Formula & Symmetry & Case & Functional & Remark & Result \\
\hline
ω-Hf & - & (0001) surface plane, 16.2 Å thick film & PBE & - & electronic density of states near the Fermi level (within about 0.2 eV) 0.730 states/eV per atom \\
HfMoSi & Pnma & (0 1 0) surface plane, 5.2 Å thick film & PBE & - & electronic density of states near the Fermi level (within about 0.2 eV) 0.914 states/eV per atom \\
Mg2PdZn & P4/mmm & (1 1 0) surface plane, 6.8 Å thick film & PBE & - & electronic density of states near the Fermi level (within about 0.2 eV) 0.335 states/eV per atom \\
MgFeB4 & P6/mmm & (11-20) surface plane, 4.5 Å thick film & PBE & - & electronic density of states near the Fermi level (within about 0.2 eV) 0.390 states/eV per atom; electron spin polarization in an energy window around E_F 12.13 %; maximum spin magnetic moment on a single atom 0.491 Bohr magnetons \\
NiSi & Pmmn & (0 1 0) surface plane, 11.4 Å thick film & r²SCAN+rVV10 & - & electronic density of states near the Fermi level (within about 0.2 eV) 0.345 states/eV per atom \\
hcp Pd & - & (0001) surface plane, 6.8 Å thick film & PBE & - & electronic density of states near the Fermi level (within about 0.2 eV) 2.375 states/eV per atom \\
CoPt2Ni & Pmmm & - & PBE & - & electronic density of states near the Fermi level (within about 0.2 eV) 1.158 states/eV per atom; Fermi velocity averaged over the Fermi surface 3.186 10⁵ m/s; electron spin polarization in an energy window around E_F -50.25 %; maximum spin magnetic moment on a single atom 1.894 Bohr magnetons \\
TiSi2 & - & (001)-cut slab, approximately 7 Å thick & PBEsol & - & electronic density of states near the Fermi level (within about 0.2 eV) 0.456 states/eV per atom \\
CrNbS2Se2 & P2/m & freestanding sheet, number of layers: 2 & rev-vdW-DF2 & - & electronic density of states near the Fermi level (within about 0.2 eV) 0.443 states/eV per atom; electron spin polarization in an energy window around E_F 17.57 %; maximum spin magnetic moment on a single atom 2.397 Bohr magnetons \\
HfZrSe2Te2 & Cm & - & LDA & - & electronic density of states near the Fermi level (within about 0.2 eV) 0.225 states/eV per atom \\
ε-Ti2N & - & - & r²SCAN & - & electronic density of states near the Fermi level (within about 0.2 eV) 0.449 states/eV per atom \\
TaW & Cmmm & - & PBE & - & electronic density of states near the Fermi level (within about 0.2 eV) 0.756 states/eV per atom; Fermi velocity averaged over the Fermi surface 6.276 10⁵ m/s \\
BaZrFe4P4 & C2/m & (0 1 0) surface plane, 7.7 Å thick film & PBE & doubtful & electronic density of states near the Fermi level (within about 0.2 eV) 0.853 states/eV per atom \\
Ag & Fm-3m & (1 1 0) surface plane, 4.2 Å thick film & SCC-DFTB (tight binding) & - & electronic density of states near the Fermi level (within about 0.2 eV) 0.400 states/eV per atom \\
CuSe & P4/nmm & sheet, 3 layers & PBE+D3 & - & electronic density of states near the Fermi level (within about 0.2 eV) 0.694 states/eV per atom \\
WMoSi4 & Cmmm & - & WC & - & electronic density of states near the Fermi level (within about 0.2 eV) 0.085 states/eV per atom \\
D019 Fe3Ga & - & (0001) surface plane, 4.1 Å thick film & PW91 & - & electronic density of states near the Fermi level (within about 0.2 eV) 1.087 states/eV per atom; electron spin polarization in an energy window around E_F -71.78 %; maximum spin magnetic moment on a single atom 2.530 Bohr magnetons \\
TaNbRu2 & P4/mmm & (110) surface, 10.7 Å film & PBEsol & doubtful & electronic density of states near the Fermi level (within about 0.2 eV) 0.951 states/eV per atom \\
ordered PtGe0.5Si0.5 & - & (001)-cut slab, roughly 11 angstroms thick, using the ordered phase's crystallographic axes & vdW-DF-C09 & - & electronic density of states near the Fermi level (within about 0.2 eV) 0.383 states/eV per atom \\
PdNiSi2 & Pmm2 & (1 1 0) surface plane, 11.4 Å thick film & r²SCAN & - & electronic density of states near the Fermi level (within about 0.2 eV) 0.226 states/eV per atom \\
rock-salt HfN & Fm-3m & - & LDA (VWN) & - & electronic density of states near the Fermi level (within about 0.2 eV) 0.305 states/eV per atom; Fermi velocity averaged over the Fermi surface 10.91 10⁵ m/s \\
RuIr & P-6m2 & - & PBE & - & electronic density of states near the Fermi level (within about 0.2 eV) 0.915 states/eV per atom; Fermi velocity averaged over the Fermi surface 5.303 10⁵ m/s \\
delta-NbNi3 & - & (1 0 0) surface plane, 8.4 Å thick film & r²SCAN+rVV10 & - & electronic density of states near the Fermi level (within about 0.2 eV) 0.672 states/eV per atom \\
WAs & I41md & (110) surface, 5.9 Å film & PBEsol & - & electronic density of states near the Fermi level (within about 0.2 eV) 0.619 states/eV per atom \\